DFT results

Compound, Functional, Remark, "Log10 of the rate constant in cm³ molecule⁻¹ s⁻¹ (100 °C, high-pressure limit)", "Log10 of the rate constant in cm³ molecule⁻¹ s⁻¹ (200 °C, high-pressure limit)", "Log10 of the rate constant in cm³ molecule⁻¹ s⁻¹ (300 °C, high-pressure limit)", "Log10 of the rate constant in cm³ molecule⁻¹ s⁻¹ (400 °C, high-pressure limit)"
the gas-phase protolysis SiCl(CH3)3 + CH3C(O)OH → SiCl(CH3)2(OC(CH3)(O)) + CH4, transition-state theory with Eckart tunneling on ωB97M-V//ωB97X-D3(BJ), this method missed its lab check on rates, -35.6, -31.4, -28.7, -26.7
homogeneous gas-phase protolytic reaction between GeH4 and CH3SH producing GeH3SCH3 and H2, transition-state theory with Eckart tunneling on PBE0-D3(BJ)//ωB97X-D3(BJ), the same calculation in ωB97M-V missed its lab check on rates, -38.9, -33.7, -30.0, -27.4